Calculated properties

Task: estimate the r2SCAN result for Mg2GeTe4 in I-42m, #121 (on the lattice of Mg2SiTe4).
Answer: Voigt–Reuss–Hill shear modulus 9.78 GPa, Young's modulus (Voigt–Reuss–Hill average) 26.05 GPa, single-crystal elastic constant C11 39.73 GPa, single-crystal elastic constant C12 14.96 GPa and single-crystal elastic constant C13 23.54 GPa

Q: What does PBEsol give for TiHf2NbO8 in C222?
A: The average DOS within approximately ±0.4 eV of the Fermi level is 0.585 states/eV per atom, the spin polarization P close to the Fermi level is 12.41 % and the maximum site-projected spin moment is 0.123 μ_B.

Q: What does HSE03 give for ZrHf4S9Se in P3m1, #156?
A: The calculated VBM–CBM gap is 1.0 eV.

Q: What does PBEsol give for Ni3Ag4Co in Pm, #6 (remark: doubtful)?
A: The ⟨dNN⟩ (Ni site, 12-fold coordination) is 2.657 Å.

Task: estimate the WC result for NiIrMnTa in Pmmm, #47.
Answer: average DOS within approximately ±0.2 eV of the Fermi level 0.860 states/eV per atom, average Fermi velocity 3.191 10⁵ m/s, spin polarization P close to the Fermi level 7.56 %, maximum site-projected spin moment 1.876 μ_B and atomic orbital magnetic moment (most magnetic element) 0.028 μ_B

Q: What does LDA give for Sr2AsBr in R-3m, #166?
A: The electron effective mass m* is 0.21 m₀.

Task: estimate the LAK result for V2RbCsN4 in F-43m, #216 (-3.6% biaxial strain in the (001) plane).
Answer: calculated direct gap Eg,dir 0.885 eV

Task: estimate the r2SCAN+rVV10 result for Mo2W2SeTe7 in Cm, #8.
Answer: calculated VBM–CBM gap 0.8 eV

Q: What does PBEsol give for NBT (NaBiTi2O6) in R3, #146 (+2.4% biaxial strain in the (0001) plane)?
A: The electron effective mass m* is 0.77 m₀.

Task: estimate the HSE06 result for GaV4C2As in P-6m2, #187.
Answer: calculated VBM–CBM gap 0.0 eV

Q: What does r2SCAN give for MgK2GeS4 in I-42m, #121?
A: The electron effective mass m* is 0.74 m₀.

Q: What does LDA give for CuAg4Br5 in R3m, #160?
A: The harmonic mean of the directional hole effective masses is 0.665 m₀.

Q: What does PET-MAD-S 1.6 (machine-learned potential) give for Zn2LaGeC in Cmcm, #63 (+1.6% biaxial strain in the (001) plane)?
A: The strain energy Es is 3.863 meV atom⁻¹ and the average in-plane normal stress (+ tensile, − compressive) is 2.225 GPa.

Q: What does PBEsol give for Mg2Gd3Cd in Cmmm?
A: The ΔHf is -0.2 eV atom⁻¹.

Task: estimate the MACE-MPA-0 (machine-learned potential) result for Ni3Co4Ru in Pmmm, #47.
Answer: ΔHf 0.1 eV atom⁻¹

Task: estimate the SevenNet-0 (machine-learned potential) result for rubidium tellurate (Rb2TeO4) in I4/mmm, #139.
Answer: Voigt–Reuss–Hill shear modulus 32.25 GPa, Young's modulus (Voigt–Reuss–Hill average) 76.56 GPa, single-crystal elastic constant C11 138.5 GPa, single-crystal elastic constant C12 19.09 GPa, single-crystal elastic constant C13 14.86 GPa and single-crystal elastic constant C33 44.14 GPa